First-principles data

a-InGaZnO4 (low density, 5.24 g/cc), O atom (bonded to 2 In and 1 Ga; 2.94 Å from the defect) at interstitial H (charge -1; as a hydroxyl; nearest metals Zn at 2.7 Å, In at 2.7 Å, Ga at 3.0 Å, Ga at 3.1 Å and In at 3.2 Å); r2SCAN meta-GGA (remark: not checked against measurements; a learned potential made the glass; metals trap two of the electrons, and in HSE06 such forms are almost never as stable as charge +1; includes a lasting rearrangement of the glass; without the cell's charged background, about 0.2 eV higher per unit of positive charge; with the core hole its sign may differ); initial-state O 1s core-level binding energy shift relative to the O average in the defect-free film -0.34 eV; ΔEB(O 1s, initial state) with respect to the same site in the defect-free cell -0.16 eV